{"formula": "H-covered Ge(001)-2×1", "case": "reaction SnCl2(g) + H* → SnHCl2* (insertion in a surface bond) at a surface Sn atom next to Ge, 2.56 nm² cell", "xc": "HSE06-D3(BJ)//r²SCAN+rVV10", "remark": "not checked against measurements", "activation barrier (from the adsorbed state) [eV]": 1.25, "transition-state energy (relative to the separated reactants) [eV]": 0.26, "reverse barrier [eV]": 1.30, "overall barrier (largest rise from any state to a later one) [eV]": 1.25}
{"formula": "fluorine-terminated m-HfO₂(1̄11) with a F surface density of 18.3 nm⁻²", "case": "ligand transfer F* + HBr → Br* + HF, which hands Br to a top Hf atom (originally bonded to 5 F and 3 O), 1.31 nm² surface cell", "xc": "RPBE//r²SCAN+rVV10", "remark": "r2SCAN+rVV10 missed its lab check on barriers; a higher saddle may lie on the way; a lower path may exist; a surface atom is also pulled from its site; the saddle covers only part of the step; the starting site has a lower form; the surface is metastable, as it has a lower form", "activation barrier (from the adsorbed state) [eV]": -0.40, "transition-state energy (relative to the separated reactants) [eV]": -0.12}
{"formula": "clean Si(001)-2×1", "case": "reaction Si4H10(g) → Si2H5* + Si2H5* (dissociative adsorption; the two halves go to the two atoms of one dimer) at whichever two nearby dimer atoms give the lowest path (bare Si and bare Si), 2.36 nm² cell", "xc": "HSE06-D3(BJ)//r²SCAN+rVV10", "remark": "r2SCAN+rVV10 missed its lab check on barriers", "activation barrier (from the adsorbed state) [eV]": 0.41, "transition-state energy (relative to the separated reactants) [eV]": -0.88, "reverse barrier [eV]": 2.37, "overall barrier (largest rise from any state to a later one) [eV]": 0.41}
{"formula": "bare α-quartz SiO₂(0001) reconstructed into surface Si–O–Si bridges", "case": "etch step (*O)SiF3 + Cl2(g) → *OCl + SiClF3(g) (Cl2 breaking the last Si-O back bond; once the site has reacted with 3 HF), 1.44 nm² surface cell", "xc": "HSE06-D3(BJ)//r²SCAN+rVV10 with a ωB97M-V cluster correction", "remark": "r2SCAN+rVV10 missed its lab check on barriers; a lower path may exist", "activation barrier (from the adsorbed state) [eV]": 3.41, "transition-state energy (relative to the separated reactants) [eV]": 3.17, "reverse barrier (from the adsorbed products) [eV]": 2.02, "overall barrier (largest rise from any state to a later one, desorption included) [eV]": 3.41}
{"formula": "a-Al₂O₃ with 7.2 F/nm²", "case": "ligand transfer F* + Si(CH3)3(NMe2) → NMe2* + SiF(CH3)3, which hands NMe2 to a top Al atom (originally bonded to 2 O and 2 F), 1.11 nm² surface cell", "xc": "ωB97M-V//r²SCAN+rVV10", "remark": "r2SCAN+rVV10 missed its lab check on barriers; a higher saddle may lie on the way; one patch of a glass that a learned potential made; the surface is metastable, as it has a lower form", "activation barrier (from the adsorbed state) [eV]": 1.09, "transition-state energy (relative to the separated reactants) [eV]": -0.23, "reverse barrier (from the adsorbed products) [eV]": 0.29, "overall barrier (largest rise from any state to a later one, desorption included) [eV]": 1.18}
{"formula": "Ge(111), with one H on each top Ge atom", "case": "reaction Ge-H* + ZnEt2 → Ge-ZnEt* + C2H6 (ligand exchange on a hydrogen-ended surface), 1.25 nm² cell", "xc": "rev-vdW-DF2//r²SCAN+rVV10", "remark": "not checked against measurements", "activation barrier (from the adsorbed state) [eV]": 1.01, "transition-state energy (relative to the separated reactants) [eV]": 0.65, "reverse barrier (from the adsorbed products) [eV]": 2.05, "overall barrier (largest rise from any state to a later one, desorption included) [eV]": 1.01}
{"formula": "HfF4(100)", "case": "ligand transfer F* + Al(CH3)3 → CH3* + AlF(CH3)2, which hands CH3 to a top Hf atom (originally bonded to 6 F; already with 1 CH3 in place of as many F), 1.52 nm² cell", "xc": "rev-vdW-DF2//r²SCAN+rVV10", "remark": "r2SCAN+rVV10 missed its lab check on barriers; a higher saddle may lie on the way; a lower path may exist; the saddle may be that of another motion", "activation barrier (from the adsorbed state) [eV]": 0.46, "transition-state energy (relative to the separated reactants) [eV]": -0.42, "reverse barrier (from the adsorbed products) [eV]": 0.64}
{"formula": "wurtzite-phase ZnO (101̄0) surface without adsorbates", "case": "etch step *OH + *OH → *O + H2O(g) (H2O forming from OH and a neighbouring OH; once the site has reacted with 2 HF), 1.34 nm² surface cell", "xc": "HSE06-D3(BJ)//r²SCAN+rVV10", "remark": "not checked against measurements; the initial surface may have a lower form", "activation barrier [eV]": 1.84, "reverse barrier (from the adsorbed products) [eV]": 1.34}
{"formula": "otherwise adsorbate-free GaN(101̄0) surface", "case": "reaction Al(CH3)2* + H* → AlCH3* + CH4(g) (elimination from an adsorbed fragment; the group's CH3 leaves with the other site's H) at two bonded surface atoms (Ga-H and N-Al(CH3)2), 1.32 nm² surface cell", "xc": "HSE06-D3(BJ)//r²SCAN+rVV10", "remark": "not checked against measurements; the surface rearranged as it relaxed", "activation barrier (from the start of the path) [eV]": 2.33, "reverse barrier (from the adsorbed products) [eV]": 1.25}
{"formula": "β-Si3N4(0001) with 6.0 OH and 6.0 NH per nm²", "case": "etch step (*N)2(*NH)SiF + HF(g) → (*N)(*NH)SiF2 + *NH (HF breaking the Si-N back bond (to *N), with a neighbouring group of the surface as the proton's relay), 1.50 nm² cell", "xc": "HSE06-D3(BJ)//r²SCAN+rVV10", "remark": "r2SCAN+rVV10 missed its lab check on barriers; a higher saddle may lie on the way; a lower path may exist; the surface is metastable, as it has a lower form", "activation barrier (from the adsorbed state) [eV]": 2.29, "transition-state energy (relative to the separated reactants) [eV]": 1.73, "reverse barrier [eV]": 1.44}
{"formula": "Si0.5Ge0.5(100), with OH on each dimer's Si and H on its Ge, on alternate sides of the row", "case": "etch step (*GeH)(*Si)2Si(OH) + HF(g) + H2O(g) → (*Si)2SiF(OH) + *GeH2 + H2O(g) (HF breaking the Si-Ge dimer bond, with H2O as the proton's relay), at the Si that starts bonded to O at 1.66, Si at 2.35, Si at 2.36 and Ge at 2.47 Å, whose 2.47 Å bond breaks, 1.22 nm² cell", "xc": "RPBE//r²SCAN+rVV10", "remark": "r2SCAN+rVV10 missed its lab check on barriers; one random arrangement of the alloy", "activation barrier (from the start of the path) [eV]": 1.18, "transition-state energy (relative to the separated reactants) [eV]": 0.51, "reverse barrier (from the adsorbed products) [eV]": 1.46, "overall barrier (largest rise from any state to a later one, desorption included) [eV]": 1.18}
{"formula": "otherwise H-covered 3C-SiC(001)-2×1", "case": "reaction Cl* + H* → HCl(g) (recombinative desorption) at the two atoms of one dimer (Si-Cl and Si-H), 1.52 nm² cell", "xc": "HSE06-D3(BJ)//r²SCAN+rVV10", "remark": "r2SCAN+rVV10 missed its lab check on barriers; no saddle was found", "activation barrier [eV]": 4.10}
{"formula": "AlN(101̄0) surface with one OH on every surface Al atom and one H on every surface N atom", "case": "etch step *Al + *OH + HCl(g) + H2O(g) → *Al-Cl + H2O(g) + H2O(g) (HCl turning OH into H2O, with H2O as the proton's relay), 0.93 nm² surface cell", "xc": "HSE06-D3(BJ)//r²SCAN+rVV10", "remark": "not checked against measurements; a higher saddle may lie on the way; the saddle covers only a later part of the step; the surface is metastable, as it has a lower form", "activation barrier (from an intermediate) [eV]": 0.63, "transition-state energy (relative to the separated reactants) [eV]": -0.73, "overall barrier (largest rise from any state to a later one, desorption included) [eV]": 1.10}
{"formula": "OH-terminated β-Ga₂O₃(010) with 5.8 terminal OH/nm² plus 5.8 bridging OH/nm²", "case": "reaction O-H* + Ti(NMe2)4 → O-Ti(NMe2)3* + HNMe2 (first ligand exchange), 1.37 nm² surface cell", "xc": "ωB97M-V//r²SCAN+rVV10", "remark": "r2SCAN+rVV10 missed its lab check on barriers; a lower path may exist", "activation barrier (from the adsorbed state) [eV]": 0.17, "transition-state energy (relative to the separated reactants) [eV]": -0.94, "reverse barrier (from the adsorbed products) [eV]": 0.88, "overall barrier (largest rise from any state to a later one, desorption included) [eV]": 0.40}
{"formula": "otherwise adsorbate-free β2(2×4) GaAs(001)", "case": "reaction H2(g) + CH3* → H* + CH4(g) (exchange with a surface group; the molecule's H atom bonds to the surface group's C atom, and the rest of the molecule stays on the surface) at a surface Ga atom at the trench's edge, H* on an As next to the site, 2.55 nm² cell", "xc": "ωB97M-V//r²SCAN+rVV10", "remark": "not checked against measurements", "activation barrier (from the adsorbed state) [eV]": 1.75, "transition-state energy (relative to the separated reactants) [eV]": 1.62, "reverse barrier (from the adsorbed products) [eV]": 1.67, "overall barrier (largest rise from any state to a later one, desorption included) [eV]": 1.75}
{"formula": "borosilicate glass with four B to 15 Si (modelled as Si30B8O72)", "case": "reaction B-O + H2 → B-H + H-O of one molecule with one B-O bond, at the bond with the lowest transition state found", "xc": "r²SCAN on r²SCAN+rVV10 geometries", "remark": "barely checked against measurements; the glass is a bond-switching model; probably about 0.2 eV too low, to judge by coupled cluster on molecules", "activation barrier (from the molecule's lowest state beside the bond) [eV]": 1.86}
{"formula": "bare GaP(110)", "case": "etch step *PH2 + *PH → *P + PH3(g) (PH3 forming from PH2 and a neighbouring PH; once the site has reacted with 3 HCl), 1.25 nm² cell", "xc": "rev-vdW-DF2//r²SCAN+rVV10", "remark": "not checked against measurements; the initial surface may have a lower form", "activation barrier [eV]": 1.69}